Computed values

With RPBE//r²SCAN+rVV10, we obtain for the reaction 4 PC8H18O3* → P2C16H34O5* + PC8H19O3* + PC8H17O3* + H2O* at a full inhibitor layer of octylphosphonic acid (bound by OctPO3H2 → PC8H18O3* + ½ H2; 5.0 per nm²) on bare TiN(100) (1.78 nm² cell) (remark: r2SCAN+rVV10 missed its lab check on layers' densities and losses; other bonds change too; the products may lie far above their lowest places) a reaction energy (to the adsorbed products) of 1.10 eV.
With r²SCAN+rVV10, we obtain for the reaction Ru(tmm)(CO)3 → Ru(tmm)(CO)3* (between the inhibitors; Ru(tmm)(CO)3 = tricarbonyl(trimethylenemethane)ruthenium) at a full inhibitor layer of acetone (bound by acetone → C3H5O* + ½ H2; 4.4 per nm²), less one molecule per cell, on clean Ru(0001) (1.57 nm² of surface per supercell) (remark: not checked against measurements; the inhibitors move aside, over an unknown barrier) a reaction energy (from the separated reactants to the adsorbed products) of -2.79 eV.
With optB88-vdW//r²SCAN+rVV10, we obtain for the reaction [C3H4F3S]* + HfCl4 → Cl* + [C3H4F3S]HfCl3 at a full inhibitor layer of CF3C2H4SH (bound by CF3C2H4SH + OH* → C3H4SF3* + H2O; 3.3 per nm²) on a-HfO2 slab with 6.7 surface OH per nm² (1.19 nm² of surface per supercell) (remark: not checked against measurements; in the adsorbed product the ligand only bridges to the surface; one patch of a glass that a learned potential made) a reaction energy (from the separated reactants to the adsorbed products) of -1.06 eV.
With rev-vdW-DF2//r²SCAN+rVV10, we obtain for the reaction Mo(CO)6 → MoC6O6(NH2)* (in which the surface's Si-N bond parts, with what it took from the surface in brackets) on SiO2(101) (α-cristobalite, NH2 coverage 4.9 nm⁻²) (1.63 nm² of surface per supercell) (remark: not checked against measurements; the slab has a lower form; the surface is metastable, as it has a lower form) a reaction energy (from the separated reactants to the adsorbed products) of -0.31 eV.
With optB88-vdW//r²SCAN+rVV10, we obtain for the reaction Hf(MeCp)2Me2 → C14H19Hf* + H* (by C-H scission; Hf(MeCp)2Me2 = dimethylbis(methylcyclopentadienyl)hafnium) at a full inhibitor layer of butanethiol (bound by BuSH → C4H9S* + ½ H2; 6.1 per nm²), less one molecule per cell, on clean W(110) (1.48 nm² of surface per supercell) (remark: not checked against measurements; a product has no bond to the surface, and might desorb; the reference layer relaxed to a lower form) a reaction energy (from the separated reactants to the adsorbed products) of 0.36 eV.
Calculations on the reaction HfCl4 → HfCl3* + Cl* at a full inhibitor layer of aniline (bound by aniline → C6H6N* + ½ H2; 3.7 per nm²) on clean Cu(110) (1.08 nm² of surface per supercell) with r²SCAN+rVV10 (remark: not checked against measurements; the inhibitors move aside, over an unknown barrier) yield a reaction energy (from the separated reactants to the adsorbed products) of -0.59 eV.
Calculations on the reaction Ru(EtCp)* + H2 → RuH* + EtCpH on β-Si3N4(0001) with 6.0 OH and 6.0 NH per nm², carrying the product of O-H* + Ru(EtCp)(dmpd) → O-Ru(EtCp)* + Hdmpd (1.50 nm² cell) with optB88-vdW//r²SCAN+rVV10 (remark: not checked against measurements; a structure isn't fully relaxed; the reference surface relaxed to a lower form; the slab has a lower form) yield a reaction energy (from the separated reactants to the separated products) of 3.63 eV and a desorption energy of the gaseous product of 3.46 eV.
Calculations on the reaction [C8H17S]* + MoO2Cl2 → Cl* + [C8H17S]MoO2Cl at a full inhibitor layer of 1-octanethiol (bound by OctSH → C8H17S* + ½ H2; 5.9 per nm²), less one molecule per cell, on bare Mo(110) (1.54 nm² cell) with rev-vdW-DF2//r²SCAN+rVV10 (remark: not checked against measurements; the reference layer relaxed to a lower form) yield a reaction energy (from the separated reactants to the separated products) of 1.87 eV.
With r²SCAN+rVV10, we obtain for the reaction [C2H3O2]* + MoCl5 → Cl* + [C2H3O2]MoCl4* at a full inhibitor layer of acetic acid (bound by AcOH + OH* → C2H3O2* + H2O; 4.1 per nm²), less one molecule per cell, on amorphous MoO3 with 4.1 OH per nm² (a model of molybdenum's native oxide) (1.46 nm² cell) (remark: not checked against measurements; a structure isn't fully relaxed; one patch of a glass that a learned potential made; the reference layer relaxed to a lower form) a reaction energy (from the separated reactants to the adsorbed products) of -0.67 eV.